First-principles data

r²SCAN run on AmHP4O12 (space group P-1) finished: Am atomic magnetic moment μ(Am) = 5.47 μB
r²SCAN run on TaMgSrBaO6 (space group F-43m, No. 216) finished: O atomic magnetic moment μ(O) = 0.17 μB
r²SCAN run on CoFe7N2 (space group Fm-3m, No. 225) finished: Co atomic magnetic moment μ(Co) = 2.06 μB, N atomic magnetic moment μ(N) = 0.06 μB
r²SCAN run on CoMn5LiP4 (space group Amm2, No. 38) finished: Co atomic magnetic moment μ(Co) = -0.28 μB
r²SCAN run on AlBa3 (space group Pnma, No. 62) finished: Al atomic magnetic moment μ(Al) = 0.30 μB
r²SCAN run on Pu2CeCa3N6 (space group C2/m, No. 12) finished: Ce atomic magnetic moment μ(Ce) = 0.13 μB, Pu atomic magnetic moment μ(Pu) = 3.69 μB
r²SCAN run on Ni17MgY (space group R3m, No. 160) finished: Y atomic magnetic moment μ(Y) = -0.10 μB
r²SCAN run on RuCu2Zn8 (space group C2/m) finished: Ru atomic magnetic moment μ(Ru) = 0.47 μB